## (0001) surface of β-Si3N4 with 6.0 NH2 nm⁻² and 6.0 NH nm⁻², etch step (*N)SiF3 + CF4(g) → *N(CF3) + SiF4(g) (CF4 breaking the last Si-N back bond; once the site has reacted with 2 HF; the site also has a dative bond), lateral cell area of 1.50 nm²
r2SCAN+rVV10 results
remark: not checked against measurements; the reference surface relaxed to a lower form
adsorption energy before reaction (negative if bound): -0.22 eV
reaction energy (from the separated reactants to the separated products): -0.31 eV

## LaF3 (0001), ligand transfer F* + Ga(CH3)3 → CH3* + GaF(CH3)2, which hands CH3 to a top La atom (originally bonded to 9 F), lateral cell area of 1.33 nm²
rev-vdW-DF2//r2SCAN+rVV10 results
remark: not checked against measurements
adsorption energy before reaction (negative if bound): -0.78 eV
reaction energy (from the separated reactants to the adsorbed products, before desorption): 0.80 eV